Calculated properties

Q: What does harmonic transition-state theory on RPBE//rev-vdW-DF2 give for Ir(cyclo[C(CH$_{2}$)CHCHCHCH])(chd)* → Ir(chd)* + cyclo[C(CH$_{2}$)CHCHCHCH]* on Ir(111) (chd: 1,3-cyclohexadiene) (remark: an adsorbate's ring lies on the surface, and has nearly left its metal)?
A: The base-10 logarithm of the forward reaction rate constant in s⁻¹ at 200 °C is 10.8, the base-10 logarithm of the forward reaction rate constant in s⁻¹ at 300 °C is 11.2 and the base-10 logarithm of the forward reaction rate constant in s⁻¹ at 400 °C is 11.6.

Task: estimate the HSE06 on r2SCAN geometries result for a Zn atom (bonded to 4 O; 3.22 Å from the defect) at interstitial H (charge -1; as a hydroxyl; nearest metals Zn at 2.3 Å, In at 2.5 Å, Zn at 2.5 Å, Zn at 2.7 Å and In at 3.0 Å) in amorphous In-Zn-O with In:Zn = 1:1 (remark: such values missed their lab check; a learned potential made the glass; it may ionize in a larger cell; metals trap two of the electrons, and in HSE06 such forms are almost never as stable as charge +1; includes a lasting rearrangement of the glass).
Answer: ⁶⁷Zn C_Q 14.4 MHz

Q: What does r²SCAN give for O on F's site next to a vacancy of F in CaF2 (Fm-3m) (in its lowest form at each charge) (remark: not checked against measurements)?
A: The relaxation volume for q = +1, E$_{F}$ at the VBM is 2.8 Å3 and the relaxation volume for q = +1, E$_{F}$ at the CBM is 13.6 Å3.

Task: estimate the r2SCAN on HSE06 geometries result for Mg at the Hf position next to W at the Hf position in Hf1 O4 Zr1 (Pc) (polar orthorhombic phase, Hf and Zr in alternate (001) planes, charge -1, spin 1/2, about C1 symmetry, nucleus: Zr with 7 O at 2.02 to 2.26 Å, 3.44 Å from the atom with the most spin) (remark: not checked against measurements; the sign means little, as η is near 1).
Answer: quadrupolar coupling constant of ⁹¹Zr -21.9 MHz

Task: estimate the HSE06 on r2SCAN+rVV10 geometries result for P42/nmc tetragonal HfO$_{2}$ containing 12.5% cerium on the metal sites (clamped to the polar phase's (001) plane at 0% biaxial strain, in its own lowest orientation, one quasi-random Hf28Ce4O64 cell) (remark: not checked against measurements; the tetragonal cell is distorted, and is tetragonal only on average).
Answer: highest occupied state relative to that of the polar Pca2_1 film (anion alignment) -0.11 eV and conduction-band-minimum shift from the polar Pca21 film's value, anion-aligned -0.09 eV

Task: estimate the ωB97X-D3(BJ) result for the reactant complex of the gas-phase protolysis Nb((CH3)3CN)(N(CH3)2)3 + H2O2 → Nb((CH3)3CN)(N(CH3)2)2(OOH) + HN(CH3)2 (singlet).
Answer: H–N separation for the bond created by the reaction 1.94 Å and Mayer bond index of the H-N bond that the reaction creates 0.04

Task: estimate the r²SCAN result for interstitial Ar in α-Ga2O3 (R-3c).
Answer: d$_{min}$(Ar–Ga), q = +3 2.24 Å, d$_{min}$(Ar–Ga), q = +2 2.23 Å and d$_{min}$(Ar–O), q = 0 2.28 Å

Task: estimate the optB88-vdW//rev-vdW-DF2 result for the reaction NiCp2* → Ni(Cp)* + (Cp)* on Ni/Si-terminated NiSi(111) precovered with 2.6 N(CH3)2 per nm² (1.54 nm² cell) (remark: the same calculation in rev-vdW-DF2 missed its lab check on clean surfaces' barriers; only an estimate, as no saddle converged).
Answer: reaction barrier measured from the adsorbed reactant 1.28 eV

Task: estimate the GGA-PBEsol result for the P21/c monoclinic phase of HfO$_{2}$ with Sc dopants on 12.5% of cation sites and Mo co-dopants on 6.25% (stress-free, one quasi-random Hf26Sc4Mo2O64 cell) (remark: not checked against measurements).
Answer: computed electronic band gap (counting any defect levels) 1.66 eV

Task: estimate the HSE06 on r2SCAN geometries result for an O atom (bonded to 1 In, 1 Ga and 2 Zn; 3.93 Å from the defect) at interstitial H (charge +1; as a hydroxyl; nearest metals In at 2.5 Å, In at 2.6 Å, Ga at 2.9 Å, In at 3.2 Å and In at 3.5 Å) in low-density a-InGaZnO$_{4}$ model with ρ = 5.53 g·cm⁻³ (remark: such values missed their lab check; a learned potential made the glass).
Answer: electric quadrupole coupling constant C_Q of the O-17 nucleus 2.69 MHz

Task: estimate the r2SCAN+rVV10 result for polar orthorhombic (Pca21) HfO2 with Al on 6.25% of the cation sites and V on 6.25% of the cation sites (stress-free, one quasi-random Hf28Al2V2O64 cell, uniform polarization reversal with oxygen crossing the cation planes, through Pbcm) (remark: this method missed its lab check; real films switch at far lower fields).
Answer: forward intrinsic coercive field (maximum-slope estimate from the switching path) 12.3 MV/cm and backward intrinsic coercive field (maximum-slope estimate from the switching path) 13.4 MV/cm

Task: estimate the PBEsol on HSE06 geometries result for antisite Si on the C sublattice next to vanadium at the Si position in 4H-SiC (4H polytype, charge +2, spin 1/2, on the hexagonal site of C and the hexagonal site of Si, about Cs symmetry, nucleus: C with 4 Si at 1.89 to 1.95 Å and 1 V at 2.14 Å, 2.14 Å from the atom with the most spin, mean of 2 alike).
Answer: isotropic ¹³C hyperfine coupling constant -3.93 MHz, axial component b of the carbon-13 hyperfine tensor (A∥ = a + 2b) 3.40 MHz and net unpaired spin inside the atomic Voronoi polyhedron 0.040 electrons

Task: estimate the r²SCAN result for an O atom (bonded to 3 In; 2.98 Å from the defect) at an O vacancy holding two H (charge +2; as one H on metal and a hydroxyl; the missing O was bonded to 2 In and 2 Ga; nearest metals Ga at 1.9 Å, Ga at 2.4 Å, In at 2.5 Å, In at 3.0 Å and In at 3.4 Å) in amorphous indium gallium zinc oxide with an atomic ratio of In:Ga:Zn = 2:3:1 (remark: not checked against measurements; a learned potential made the glass; without the cell's charged background, about 0.2 eV higher per unit of positive charge; with the core hole its sign may differ).
Answer: initial-state O 1s binding energy relative to the average for oxygen in the defect-free film -0.17 eV and O 1s binding energy shift without final-state effects, relative to the same atom in the absence of the defect 0.23 eV

Q: What does HSE06 on r2SCAN+rVV10 geometries give for BeO (wurtzite, P6_3mc) (stress-free) (remark: this method missed its lab check)?
A: The computed electronic band gap is 9.62 eV.

Task: estimate the LAK on r2SCAN geometries result for a Zn atom (bonded to 4 O; 3.41 Å from the defect) at interstitial H (charge -1; as H on metal; nearest metals Zn at 1.7 Å, In at 2.0 Å, Zn at 2.7 Å, In at 2.8 Å and Zn at 2.9 Å) in amorphous In-Zn-O with In:Zn = 1:2 (remark: such values missed their lab check; a learned potential made the glass; usually not the lowest form at this charge; includes a lasting rearrangement of the glass).
Answer: ⁶⁷Zn C_Q -23.6 MHz

Q: What does r2SCAN+rVV10 give for a shorted capacitor of polar (Pca21) Hf0.5Zr0.5O2 (001) between Mo(110) electrodes (8 cation planes thick, ordered alloy, bcc Mo strained to fit the film, abrupt single-domain model, polarization counted from cubic fluorite, with Mo in place of all the outermost cations and 1 O added for each outermost cation at its top interface, polarized away from the top interface, at the interface that the polarization points toward) (remark: not checked against measurements; the film became distorted at an interface; the film reconstructed here)?
A: The interfacial separation (outermost film cations to first electrode plane) is 2.61 Å, the electrode rumpling (first atomic layer) is 0.31 Å, the Bader charge summed over the near half of the electrode, per interface area is 0.56 e/nm², the mean Bader charge on the outermost oxygen atoms of the film is -1.26 e and the largest outward offset of the film's O from its terminal cation layer is 1.10 Å.